Computed values

| formula | case | theory | remark | Fermi-referenced Ir 4f7/2 XPS binding energy calibrated to a single measured peak [eV] | EB(Ir 4f7/2) − EB(substrate Ir 4f7/2) [eV] |
|---|---|---|---|---|---|
| clean Ir(111) surface | surface Ir atom (bonded to 9 Ir, and to Ge of the adsorbate; 0.1 Å above the adsorbate-free surface's top heavy atom) beside reacted GeCl4 (split into Cl3Ge (on Ir) and Cl (on Ir)), adsorption density 0.98 nm⁻² | RPBE ΔSCF on r²SCAN+rVV10 geometries | its lab check passed, but had no case like this; other products may be lower | 60.62 | -0.19 |